Computed values

Calculations on N<sub>O</sub>–V<sub>O</sub> in cubic yttrium oxide (charge +2, spin 1/2, about C1 symmetry, nucleus: O with 4 Y at 2.22 to 2.42 Å, 4.16 Å from the atom with the most spin) with r²SCAN on HSE06 geometries yield a ¹⁷O quadrupole coupling constant of -1.32 MHz and an integrated spin magnetization in the atom's Voronoi volume of 0.019 electrons.